Computed values

According to PBEsol ΔSCF on r²SCAN+rVV10 geometries, a Si atom (bonded to 3 H and N, and to O of the surface) of intact adsorbed SiH3(NMe2) on clean amorphous InGaZnO4 (surface coverage 0.86 nm⁻²) (remark: its lab check passed, but had no case like this; one small patch, and a learned potential made the glass; at best metastable, as a reacted form is lower) has an E_B(Si 2p3/2) (adsorbate-free surface E_vac = 0, calibrated to one experimental line) of 106.58 eV.